Computed values

[TaO(C$_2$H$_4$NO$_2$)$_2$(OH)(H$_2$O)](aq) (distorted pentagonal bipyramidal, singlet, ligand bound by 2 amine N and 2 carboxyl O; ligand, in any protonation state: glycinate) was studied in ωB97M-V/SMD//B3LYP-D4 with no outer waters, where its smallest Wiberg index between tantalum and a coordinated carboxyl oxygen equals 0.48, its greatest Wiberg BO of any Ta–O(carboxy) bond equals 0.50, its Ta–ligand Wiberg bond order (amine N donor) equals 0.41, its Wiberg index of the tantalum–oxo bond equals 1.76, its Wiberg bond order of the Ta–hydroxide bond equals 0.75 and its Wiberg bond index (WBI) of the Ta–water bond equals 0.23.
Within ωB97M-V without VV10//ωB97X-D3(BJ), gaseous SiH3(NEtMe) (name: (ethylmethylamino)silane) (remark: not checked against measurements) is found to have an orientationally averaged static electronic polarizability of 11.2 Å^3.
Within rev-vdW-DF2, HfBr$_4$ adsorbate on a clean TiN(100) substrate (non-dissociative adsorption, θ = 0.86 nm⁻²) (remark: the same calculation in r2SCAN+rVV10 missed its lab check) is found to have a binding energy to the surface (negative if bound) of -3.27 eV.
The reaction [CHO2]* + HfCp(NMe2)3 → NMe2* + [CHO2]Hf(C5H5)(NMe2)2* (HfCp(NMe2)3 = (cyclopentadienyl)tris(dimethylamido)hafnium) at a full inhibitor layer of HCOOH (bound by HCOOH → CHO2* + ½ H2; 7.6 per nm²), less one molecule per cell, on Ru(0001) (clean surface) (10 Pa gas pressure, 1.57 nm² cell) was studied in transition-state theory on rev-vdW-DF2//r2SCAN+rVV10 (remark: not checked against measurements; with estimated vibrations), where its log10 of the site-normalised net rate (s⁻¹) at 150 °C, parallel reactions not considered equals -25.2, its log10 of the site-normalised net rate (s⁻¹) at 250 °C, parallel reactions not considered equals -21.7 and its log10 of the site-normalised net rate (s⁻¹) at 350 °C, parallel reactions not considered equals -19.3.
Within ωB97X-D3(BJ), gaseous GaCl2(NHtBu) (name: (tert-butylamido)dichlorogallium) is found to have a zero point energy (ZPE) of 3.853 eV.
an isolated N adatom on Cu(111) was studied in r2SCAN+rVV10 (remark: this method missed its lab check on barriers), where its surface migration energy by the hopping mechanism, easiest direction equals 0.272 eV.
polar orthorhombic (Pca21) ZrO2 with Ge on 6.25% of the cation sites, with the dopants filling adjacent cation planes in turn, normal to the polar phase's b axis (stress-free, Zr30Ge2O64 cell) was studied in r2SCAN+rVV10, where its Z*(Ge), mean equals 4.28 e, its Z*(Zr), mean equals 5.37 e and its Z*(O), mean equals -2.65 e.
the first intermediate in the aqueous cleavage of the Si-Si bond of SiH(OH)-SiH2 in the ring SiH(OH)(SiH2)3 (a cluster model of amorphous silicon) by HF2⁻ (3 further explicit waters, etchant at 1 mol/L, associative path; at this point: adduct) was studied in B3LYP-D4/C-PCM, where its length of the Si–Si bond to the leaving group equals 2.368 Å, its d(Si–F) of the new bond equals 1.804 Å and its angle between the newly bound group and the leaving group at the reaction center equals 95 degrees.
Within transition-state theory on HSE06-D3(BJ)//r2SCAN+rVV10, the reaction O-H* + RuCp2 → O-Ru(C5H5)* + CpH (RuCp2 = bis(cyclopentadienyl)ruthenium) at a full inhibitor layer of bis(dimethylamino)dimethylsilane (bound by SiMe2(NMe2)2 + H* → SiC4H12N* + C2H7N; 2.1 per nm²), less one molecule per cell, on amorphous SiO$_2$ film surface with an areal OH density of 4.1/nm² (10 Pa gas pressure, 1.45 nm² cell) (remark: not checked against measurements; one patch of a glass that a learned potential made; the reference layer relaxed to a lower form; the slab has a lower form; with estimated vibrations) is found to have an E$_a$(from adsorbed state, 250 °C) in the Arrhenius rate law of 2.51 eV, a log10 of the rate constant from the adsorbed state in s⁻¹ at 250 °C of -12.6, a common logarithm of the rate coefficient for the reverse process (per second) at 250 °C of 5.5, an Arrhenius desorption energy E$_{des}$ of the gaseous product, T = 250 °C of 0.94 eV, a log10 of the desorption rate constant of the gaseous product in s⁻¹ at 250 °C of 8.9 and a log10 of the reaction probability per surface collision at 250 °C of -22.2.
the gas-phase dissociative electron attachment e⁻ + AsF2 → AsF + F⁻ was studied in ωB97M-V//ωB97X-D3(BJ) (remark: not checked against measurements), where its thermochemical onset at 0 K equals 1.25 eV.
ScNi$_2$In (space group Fm$\bar{3}$m) (r2SCAN-relaxed structure) was studied in r2SCAN, where its ρ₀ × λ, isotropic constant electron mean free path equals 9.20 ×10⁻¹⁶ Ω m².
Within TASK on r2SCAN+rVV10 geometries, 2H-MoSe2 (P63/mmc) with Nb on 3.12% of the Mo sites (5.0×10²⁰ cm⁻³) (bulk layered crystal, periodic array of neutral dopants, at the undoped r2SCAN+rVV10 lattice, no spin-orbit coupling) (remark: the same calculation in HSE06 missed its lab check) is found to have a conductivity effective mass along c for the undoped host with rigid bands at the same hole concentration of 1.30 mₑ and an optical (conductivity) effective mass of holes normal to the c axis (undoped host, RBA, same carrier density) of 0.833 mₑ.